Experimentally, bulk ZnO (phase not stated) has a band gap of 3.37 eV (direct, bulk, approximate).
Task: estimate the DFT (LDA) result for a (001)-oriented surface of orthorhombic ZnO (zinc(II) oxide) (space group Pnma) (7.8 Å film).
Answer: theoretical energy band gap 1.3 eV

Q: What does DFT-HSE06 give for stillwellite-type SrBPO5 (space group P3221)?
A: The theoretical energy band gap is 7.5 eV.

Task: estimate the DFT (LDA) result for the (100) surface of Zr2Co2Au (space group P4/mbm) (3.4 Å film).
Answer: theoretical energy band gap 0.0 eV

Q: What does TASK give for tetragonal TiGeSe4 (space group I4_1/a)?
A: The theoretical energy band gap is 0.0 eV.

Task: estimate the LAK result for CsAlTe2 (space group I4/mcm).
Answer: theoretical energy band gap 2.5 eV

Q: What does TM give for tetragonal hafnium molybdenum silicide (Hf2MoSi2) (space group P4/mbm)?
A: The theoretical energy band gap is 0.0 eV.

Q: What does DFT-HSE06 give for a (110) surface slab of Ir-Co-Zn compound Ir2CoZn (about 8 Å thick, with Ni for the outermost Co)?
A: The theoretical energy band gap is 0.0 eV.

Q: What does r2SCAN+SOC give for a (110)-oriented surface of Heusler HfPd2Sn (9.2 Å film)?
A: The theoretical energy band gap is 0.0 eV.

Q: What does DFT-HSE06 give for orthorhombic CsRbMg4Hg4As6 (space group Fmmm)?
A: The theoretical energy band gap is 0.6 eV.

Q: What does DFT-PBEsol give for a (010)-oriented surface of monoclinic hafnium cobalt silicide (Hf2CoSi2) (space group C2/m) (3.8 Å film)?
A: The theoretical energy band gap is 0.0 eV.

Task: estimate the DFT-r2SCAN result for a (11-20)-oriented surface of rhombohedral Ir-Rh-Co-Ni compound IrRhCoNi (space group R3m) (3.9 Å film).
Answer: theoretical energy band gap 0.0 eV

Q: What does SOGGA11 give for orthorhombic Sr-Pd-Ga compound SrPdGa4 (space group Cmcm)?
A: The theoretical energy band gap is 0.0 eV.